Formula, Symmetry, Case, Functional, Remark, Result
orthorhombic Nb3MoRu, Cmcm, "(001) slab, film 9.0 angstroms in thickness", r2SCAN, -, surface energy 2.7 J/m2
Cd6Se5Te, P31m, -, PBEsol, without LO-TO splitting, top optical phonon 192 cm-1
In6GaAs3Sb4, Cm, -, r2SCAN, -, energy of formation -0.3 eV/atom
V2NAs, P63/mmc, "(11-20) surface, 7.6 Å film", PET-OMat-S (machine-learned potential), -, surface energy 1.5 J/m2